Computed values

- Si2N2O, (110) slab, roughly 9 Å in thickness, outermost N sites occupied by Sb: HSE06@PBE electron affinity 4.1 eV
- Sn2Si3Ge5 in No. 44: AM05 bulk modulus B0 65 GPa
- Na2TaNbO6 in R3: DFT (PBE) single-crystal elastic constant C44 46.11 GPa, largest normal-mode wavenumber at the simulation cell's Brillouin-zone center 898.8 1/cm, Poisson's ratio (Voigt–Reuss–Hill average) 0.282, isotropic aggregate VP 5.822 km/s, isotropic aggregate VS 3.209 km/s, elastic Debye temperature θD 461.6 K
- CoFe in C2/m: DFT (PBE) cell length a 8.980 angstrom, lattice constant b 2.829 angstrom, lattice constant c 5.745 angstrom, density ρ 8.276 g/cm^3, average nearest-neighbor distance 2.448 angstrom, interaxial angle β in the conventional cell 108.8 deg; vs expt.: CoFe (wairauite, Pm-3m): density 8.2 g/cm³